First-principles data

According to r²SCAN+SOC, La2Co2Cu [Immm] has a MAE/V of 0.23 MJ/m³ and a magnetic anisotropy ΔE of 0.073 meV per magnetic atom.
At the r²SCAN+rVV10 level, P2H4I3 [C2/c] shows a daylight transmittance of a 10 nm film of 77 %.
At the r2SCAN level, LaFe4Al [Cmmm] shows an A^U of 0.57.
According to r²SCAN+SOC, RuPd7Pt4 [P-3m1] has an orbital contribution to the Ru magnetic moment with spins oriented along the c axis of 0.002 Bohr magnetons and a Ru orbital moment for magnetization along the a axis of 0.002 Bohr magnetons.
At the r2SCAN level, recoil-free γ-ray resonance absorption by gold-197 in Sc5Au2Si2 [Cmce] shows a quadrupolar splitting for Au of -2.66 mm/s, an electric field gradient Vzz at Au of -24.6 ×10²¹ V/m² and a quadrupole asymmetry parameter for gold of 0.34.
At the r2SCAN level, Bi2O2S [Pnnm] shows an rms vibrational amplitude of bismuth along a single axis at T = 0 K of 0.035 angstrom, an rms vibrational amplitude of oxygen along a single axis at T = 0 K of 0.057 angstrom and an rms vibrational amplitude of sulfur along a single axis at T = 0 K of 0.065 angstrom.
According to HSE06+SOC, holes in Li4(OH)3Br [P21/m] (remark: The holes are so heavy that they may hop rather than move in bands, which the calculation assumes) has a S at carrier concentration 1e+18 cm⁻³ and T = 600 K of 798 μV/K, a S at carrier concentration 1e+19 cm⁻³ and T = 600 K of 600 μV/K, a S at carrier concentration 1e+20 cm⁻³ and T = 600 K of 402 μV/K and a S at carrier concentration 1e+21 cm⁻³ and T = 600 K of 210 μV/K.
At the r2SCAN level, SrCa2Cu [P4/mmm] shows a ρ × λ (worst axis) of 57.7 ×10⁻¹⁶ Ω m².
According to HSE06, the point defect P_i in cubic InP [F-43m] has a (3+/2+) charge transition level above the VBM of 0.18 eV, a (3+/2+) charge transition level below the CBM of 1.24 eV, a (2+/+) charge transition level above the VBM of 0.22 eV, a (2+/+) charge transition level below the CBM of 1.19 eV, a (+/0) charge transition level above the VBM of 0.73 eV and a (+/0) charge transition level below the CBM of 0.69 eV.
According to r2SCAN, PtCuGa2 [P-1] has an electric field gradient Vzz at Pt of -15.5 ×10²¹ V/m² and a quadrupole asymmetry parameter for platinum of 0.67.
At the r2SCAN level, Ba5Zn2In [I4/mcm] shows an absolute value of eQV_zz/h at the indium nucleus of 55.1 MHz and a highest-frequency In NQR line of 9.15 MHz.
At the r²SCAN+rVV10 level, the LaScO3(010) (orthorhombic perovskite structure)–Rh(111) interface (remark: this method failed a lab check: a work of adhesion's change between two substrates) shows a work of separation (WoS) of 1.22 J/m^2, an interfacial work of adhesion (bounded above by 2γ of the metal) of 1.22 J/m^2 and a contact angle θ of 123 degrees.
According to r2SCAN, K2Cu2NpS4 [C2/m] has a width of the fully spin-polarized energy window below the VBM of 0.13 eV and an energy separation between the spin-up and spin-down conduction band minima of 0.74 eV.
At the r²SCAN+U level, NaCuPtO4 [C2/m] shows an unsigned on-site spin magnetic moment (Pt, w/ SOC) of 0.14 Bohr magnetons and an unsigned on-site spin magnetic moment (O, w/ SOC) of 0.10 Bohr magnetons.
At the HSE06 level, positive charge carriers (holes) in CaBi2O4 [C2/c] shows a S at carrier concentration 1e+18 cm⁻³ and T = 900 K of 786 μV/K, a S at carrier concentration 1e+19 cm⁻³ and T = 900 K of 588 μV/K, a S at carrier concentration 1e+20 cm⁻³ and T = 900 K of 390 μV/K and a S at carrier concentration 1e+21 cm⁻³ and T = 900 K of 195 μV/K.
According to r²SCAN+SOC, positive charge carriers (holes) in Ge4Se3S [Pmn2_1] (remark: The undoped crystal's own electrons and holes change the coefficient by 10 μV/K or more up to 10¹⁸ per cm³ at 900 K, and the second set's often at heavier doping and lower temperature too. Those values hang on the gap, and on giving electrons and holes the same relaxation time. r2SCAN usually makes a gap too narrow. HSE06 gives these bands a gap of 1.12 eV) has a (S²σ/τ)_max at T = 900 K of 110 ×10¹⁰ W/(m K² s).
At the r²SCAN+rVV10 with HSE06 band edges level, Pnma Ni2Ge(101) on Fm-3m PbSe(111) (remark: this method failed a lab check: a barrier's change between two metals on one substrate) shows an electron injection barrier of -0.08 eV.
According to G₀W₀@PBE, Sm2Ti2O5S2 [I4/mmm] (on the r2SCAN structure) (remark: 4f levels left out) has a computed smallest direct band-gap energy Eg,dir of 2.37 eV. Experimentally, it has a band gap of 2.0 eV.
At the r²SCAN+rVV10 shifted to the HSE06 gap level, C8H10O4 [P-1] shows an Abbe number of 9.6.
At the r²SCAN with HSE06 band edges level, the point defect N_O in Sr3O(CO4) [I4/mcm] (position 16l, fractional coordinates 0.12, 0.62, 0.33, optimal growth conditions for incorporating the defect) shows a defect formation energy ΔHD,q (q = +2, EF = EV) of 0.13 eV.
At the r2SCAN level, Mg5Au2 [Ibam] shows an electric field gradient Vzz at Au of -6.88 ×10²¹ V/m², a quadrupole asymmetry parameter for gold of 0.05, an absolute value of eQV_zz/h at the gold nucleus of 91.0 MHz and a highest-frequency Au NQR line of 45.5 MHz.
According to r²SCAN shifted to the HSE06 gap, La4O4Te3 [Amm2] has a refractive index n (λ = 589 nm) of 2.69.
According to r2SCAN, recoil-free γ-ray resonance absorption by gold-197 in Li7AuN2 [Cmmm] has a quadrupolar splitting for Au of 0.54 mm/s, an electric field gradient Vzz at Au of 4.56 ×10²¹ V/m² and a quadrupole asymmetry parameter for gold of 0.86.
At the r2SCAN level, ScAuSi [Pnma] shows an absolute value of eQV_zz/h at the gold nucleus of 176 MHz and a highest-frequency Au NQR line of 92.2 MHz.
According to r2SCAN, La2IrSi3 [P6/mmm] has an electric field gradient Vzz at Ir of 43.8 ×10²¹ V/m², a quadrupole asymmetry parameter for iridium of 0.00, an absolute value of eQV_zz/h at the iridium nucleus of 864 MHz, a highest-frequency Ir NQR line of 432 MHz and an electric field gradient Vzz at Si of 1.86 ×10²¹ V/m².
At the r²SCAN+rVV10 with HSE06 band edges level, In2Se3-oct on PbI2 shows an electron barrier from PbI2 into In2Se3-oct of -1.026 eV.
According to r²SCAN+SOC, Ba3Bi2O6 [I4/mmm] (remark: The undoped crystal's own electrons and holes change the coefficient by 10 μV/K or more up to 10¹⁸ per cm³ at 600 K and up to 10¹⁹ at 900 K, and the second set's often at heavier doping and lower temperature too. Those values hang on the gap, and on giving electrons and holes the same relaxation time. r2SCAN usually makes a gap too narrow. HSE06 gives these bands a gap of 1.00 eV) has an intrinsic electrical conductivity in the a direction divided by the relaxation time at 300 K of 2.4e-05 ×10¹⁸ per Ω m s and an intrinsic σ/τ along c at 300 K of 2.3e-07 ×10¹⁸ per Ω m s.
At the r²SCAN+SOC level, Fe2Pd3Pt [Cmcm] shows an orbital contribution to the Pt magnetic moment with spins oriented along the c axis of 0.093 Bohr magnetons and an orbital moment μL of Pt for b-axis magnetisation of 0.100 Bohr magnetons.
According to r2SCAN, AgHgPS4 [Pc] has an electric field gradient Vzz at Hg of 8.92 ×10²¹ V/m², a quadrupole asymmetry parameter for mercury of 0.20, an absolute value of eQV_zz/h at the mercury nucleus of 83.5 MHz and a highest-frequency Hg NQR line of 42.0 MHz.
At the r²SCAN+SOC level, Ti3CoC [Cmcm] shows a MAE/V of 0.028 MJ/m³ and a magnetic anisotropy ΔE of 0.011 meV per magnetic atom.
At the r²SCAN+SOC level, Fe2Pt6Au [C2/m] shows a Fe orbital magnetic moment (spin quantization axis along [−0.30 0 1]) of 0.076 Bohr magnetons, an Au orbital magnetic moment (spin quantization axis along [−0.30 0 1]) of 0.018 Bohr magnetons, an orbital moment μL of Fe for b-axis magnetisation of 0.069 Bohr magnetons and an orbital moment μL of Au for b-axis magnetisation of 0.016 Bohr magnetons.
At the r²SCAN+SOC level, Mn2CoIr [I-4m2] shows a MAE/V of 4.24 MJ/m³, a magnetic anisotropy ΔE of 0.46 meV per magnetic atom, a μ₀H_K of 23 T, a hardness parameter κ of 5.08 and a theoretical limit of the magnetic energy product (BH)_max of 41 kJ/m³.